| formula | symmetry | case | method | remark | result |
|---|---|---|---|---|---|
| Hf3ZrN2 | Cc | - | r²SCAN+D3(BJ)-ATM | - | density of states within about 0.4 eV of the Fermi energy 0.404 states/eV per atom |
| Sb | Pm-3m | - | DFT (LDA) | doubtful | density of states within about 0.4 eV of the Fermi energy 0.483 states/eV per atom; total-energy difference E − E_R-3m 48.57 meV atom⁻¹ |
| Li8WO6 | R-3 | +3% biaxial strain in the (0001) plane, other dimensions held | DFT (r2SCAN) | doubtful | density of states within about 0.4 eV of the Fermi energy 0.446 states/eV per atom |
| HfTi7Si8 | Pm | +1% uniaxial strain along [010] | DFT (r2SCAN) | - | density of states within about 0.4 eV of the Fermi energy 0.360 states/eV per atom; total energy per atom referenced to zero strain 0.873 meV atom⁻¹; axial stress under uniaxial loading (tensile positive) 2.098 GPa |
| Cs3Cu8Se6 | C2/m, monoclinic | -0.5% biaxial strain parallel to (001) | DFT-PBEsol | doubtful | density of states within about 0.4 eV of the Fermi energy 0.234 states/eV per atom |
| tetragonal Ru2Sn3 | - | - | DFT (r2SCAN) | - | density of states within about 0.4 eV of the Fermi energy 0.093 states/eV per atom |
| Ti3W3Al2C4 | P3m1, trigonal | - | DFT-PBE | - | density of states within about 0.4 eV of the Fermi energy 0.465 states/eV per atom |
| Ge11Sn | Cm, monoclinic | - | DFT-PBEsol | doubtful | density of states within about 0.4 eV of the Fermi energy 0.080 states/eV per atom |
| AuCuSn2 | R3, rhombohedral | - | DFT-PBEsol | - | density of states within about 0.4 eV of the Fermi energy 0.372 states/eV per atom |
| TaWMo2S8 | P3m1 | - | r²SCAN+rVV10 | doubtful | density of states within about 0.4 eV of the Fermi energy 0.166 states/eV per atom |
| SnZnTe2 | I4/mcm, tetragonal | - | DFT-PBE | - | density of states within about 0.4 eV of the Fermi energy 0.454 states/eV per atom |
| TaV7N8 | Fmm2, orthorhombic | - | LAK | - | density of states within about 0.4 eV of the Fermi energy 0.126 states/eV per atom |
| HfNb3O8 | Cmmm, orthorhombic | uniaxially strained by +1.6% along [100] | DFT-PBEsol | - | density of states within about 0.4 eV of the Fermi energy 0.521 states/eV per atom; total energy per atom referenced to zero strain 3.150 meV atom⁻¹; axial stress under uniaxial loading (tensile positive) 5.756 GPa |
| Nb4TaVC2N4 | Cm, monoclinic | - | DFT (r2SCAN) | - | density of states within about 0.4 eV of the Fermi energy 0.468 states/eV per atom |
| TaNbW2S4Se4 | P-6m2, hexagonal | +1.6% (0001) biaxial strain, out-of-plane dimension fixed | PBE+D3(BJ) | - | density of states within about 0.4 eV of the Fermi energy 0.412 states/eV per atom; total energy per atom referenced to zero strain 7.239 meV atom⁻¹; direction-averaged in-plane stress σ_ip (positive for tension) 3.724 GPa |
| zeta phase FeZn13 | - | +1% biaxial strain parallel to (001) | DFT (r2SCAN) | - | density of states within about 0.4 eV of the Fermi energy 0.283 states/eV per atom |
| MgBi2O5 | Cmcm, orthorhombic | - | DFT (LDA) | - | density of states within about 0.4 eV of the Fermi energy 0.310 states/eV per atom |
| La4Ni3O10 | I4/mmm | - | revPBE | - | density of states within about 0.4 eV of the Fermi energy 0.235 states/eV per atom; spin polarization near the Fermi level -14.38 % |
| HfCo6Ge6 | P6/mmm, hexagonal | - | rev-vdW-DF2 | - | density of states within about 0.4 eV of the Fermi energy 0.686 states/eV per atom |
| Nb3MoS7Se | P3m1, trigonal | +1.5% biaxial strain parallel to (0001) | DFT (LDA) | doubtful | density of states within about 0.4 eV of the Fermi energy 0.543 states/eV per atom |
| Pd2Na | P63/mmc | +1.2% biaxial strain in the (0001) plane | DFT-PBE | - | density of states within about 0.4 eV of the Fermi energy 0.649 states/eV per atom; total energy per atom referenced to zero strain 2.426 meV atom⁻¹; direction-averaged in-plane stress σ_ip (positive for tension) 1.885 GPa |
| Hf3CN2 | P6322 | +1.6% biaxial strain in the (0001) plane | DFT (r2SCAN) | - | density of states within about 0.4 eV of the Fermi energy 0.258 states/eV per atom; total energy per atom referenced to zero strain 12.03 meV atom⁻¹; direction-averaged in-plane stress σ_ip (positive for tension) 10.15 GPa |
| Ti5Si3C | P6_3/mcm, hexagonal | - | DFT-PBEsol | - | density of states within about 0.4 eV of the Fermi energy 0.572 states/eV per atom |
| Ti8Mo4CN3 | P-3m1 | at 16 GPa | revPBE | - | density of states within about 0.4 eV of the Fermi energy 0.820 states/eV per atom |
| Hf2Ag | Cmcm, orthorhombic | - | DFT-PBEsol | - | density of states within about 0.4 eV of the Fermi energy 0.970 states/eV per atom; relative energy vs. I4/mmm ordering 183.7 meV atom⁻¹ |
| CdHgTe2 | P4/mmm | - | DFT-PBEsol | - | density of states within about 0.4 eV of the Fermi energy 0.422 states/eV per atom |
| ZnAl2P2I2 | R3m, rhombohedral | under 1 GPa pressure | rVV10 | - | density of states within about 0.4 eV of the Fermi energy 0.340 states/eV per atom |
| NiAuAg6In4 | Cm, monoclinic | +1% biaxial strain parallel to (010) | DFT (r2SCAN) | - | density of states within about 0.4 eV of the Fermi energy 0.342 states/eV per atom; total energy per atom referenced to zero strain 1.242 meV atom⁻¹; direction-averaged in-plane stress σ_ip (positive for tension) 1.073 GPa |
| YBa2Cu3O7 | Pmmm | +0.5% biaxial strain in the (001) plane | r²SCAN+D3(BJ) | - | density of states within about 0.4 eV of the Fermi energy 0.255 states/eV per atom |
| SnGeTe4 | Cmc2_1, orthorhombic | +1.5% biaxial strain parallel to (010) | rev-vdW-DF2 | - | density of states within about 0.4 eV of the Fermi energy 0.460 states/eV per atom |
| Ag12Sn3Sb | Pmm2 | -3% uniaxial strain along [100] | revTPSS | - | density of states within about 0.4 eV of the Fermi energy 0.253 states/eV per atom |
| Ta3V7Si6 | P-62m | on the lattice of Ta3V7Ge6 | DFT-PBEsol | - | density of states within about 0.4 eV of the Fermi energy 0.788 states/eV per atom |